a shorted capacitor of polar (Pca21) Hf0.5Zr0.5O2 (111) between Rh(111) electrodes, 6 cation planes thick, ordered alloy, fcc Rh strained to fit the film, abrupt single-domain model, polarization counted from cubic fluorite, with 1/2 O removed and 1/2 F added for each outermost cation at its top interface, polarized toward the top interface by PBEsol with a finer k-mesh on r2SCAN+rVV10 geometries (remark: not checked against measurements; includes any change in the interface's reconstruction) -> energy change from the stoichiometric interface (relative to O2 and F2 at 0 K, uncorrected) -0.29 eV per O replaced
a shorted capacitor of polar (Pca21) Hf0.5Zr0.5O2 (111) between Pt(111) electrodes, 6 cation planes thick, ordered alloy, fcc Pt strained to fit the film, abrupt single-domain model, polarization counted from cubic fluorite, with 1/2 O removed and 1/2 N added for each outermost cation at its top interface, polarized toward the top interface by LDA on r2SCAN+rVV10 geometries (remark: not checked against measurements; an electrode reconstructed; an energy is sensitive to the k-mesh; an electrode reconstructed in the reference capacitor; includes any change in the interface's reconstruction) -> energy change from the stoichiometric interface (relative to O2 and N2 at 0 K, uncorrected) 3.30 eV per O replaced
shorted FeCAP made of (111)-oriented Pca21 ZrO₂ and Ru(0001) electrodes, 6 cation planes thick, hcp Ru strained to fit the film, abrupt single-domain model, polarization counted from cubic fluorite, with 1/2 O removed and 1/2 N added for each outermost cation at its top interface, polarized away from the top interface by PBEsol with a finer k-mesh on r2SCAN+rVV10 geometries (remark: not checked against measurements; includes any change in the interface's reconstruction) -> energy change from the stoichiometric interface (relative to O2 and N2 at 0 K, uncorrected) 2.04 eV per O replaced